Simulation summary

Compound	System	Method	Remark	Shift in nitrogen 1s binding energy from that of nitrogen bonded to 2 H and C in gaseous aniline [eV]	Initial-state part of the N 1s shift (relative to N bonded to 2 H and C in gaseous aniline) [eV]	Final-state (screening) part of the N 1s shift (relative to N bonded to 2 H and C in gaseous aniline) [eV]
SiO2(101) (α-cristobalite, single SiOH: 4.9 nm⁻²)	N atom (in a molecule with no bond to the surface; bonded to 2 H and C; accepting an H bond from O, donating an H bond to O) of intact adsorbed aniline, adsorbed at a surface density of 0.61 × 10¹⁴ per cm²	r2SCAN ΔSCF on r2SCAN+rVV10 geometries	not checked against measurements	0.01	0.77	-0.76